First-principles data

DFT-r2SCAN gives CrF2NaO (Pnma) a calculated least direct gap of 1.43 eV.
DFT-PBE predicts that FHNa2 (Pnma) has a volume of 16 Å³/atom.